[r²SCAN] monoclinic In8Au3La3 in C2/m, #12: electrons per atom (filled shells, La 5d) = 2.2, band centre from the Fermi level (filled shells, La 5d) = -2.28 eV, electrons per atom (filled shells, La 4f) = 0.2, band centre from the Fermi level (filled shells, La 4f) = -1.58 eV, electrons per atom (filled shells, Au 5d) = 9.6, band centre from the Fermi level (filled shells, Au 5d) = -4.90 eV
[r²SCAN] monoclinic SrBiC2O6 in C2/c, #15: electrons per atom (filled shells, O 2p) = 4.7, band centre from the Fermi level (filled shells, O 2p) = -5.44 eV
[r²SCAN] Na3Y2InO6 in C2/m: electrons per atom (filled shells, O 2p) = 5.1, band centre from the valence band top (filled shells, O 2p) = -1.13 eV
[r²SCAN] monoclinic Pt2LaGe2 in P21/m, #11: electrons per atom (filled shells, La 5d) = 2.1, band centre from the Fermi level (filled shells, La 5d) = -2.87 eV, electrons per atom (filled shells, La 4f) = 0.2, band centre from the Fermi level (filled shells, La 4f) = -2.22 eV, electrons per atom (filled shells, Pt 5d) = 8.9, band centre from the Fermi level (filled shells, Pt 5d) = -3.88 eV